DFT results

| crystal | symmetry | system | theory | result |
|---|---|---|---|---|
| YAu2Al | P63/mmc | element: Al | PBE | V_zz(Al) 2.95 10²¹ V/m²; aluminum quadrupole asymmetry parameter 0.00; ²⁷Al nuclear quadrupole coupling constant C_Q 10.47 MHz; ν_NQR of the highest-frequency ²⁷Al line 3.14 MHz |
| Al1 Au2 Na1 | P63/mmc, #194 | - | r²SCAN+rVV10 | V_zz(Al) 3.45 10²¹ V/m²; aluminum quadrupole asymmetry parameter 0.00; ν_NQR of the highest-frequency ²⁷Al line 3.67 MHz |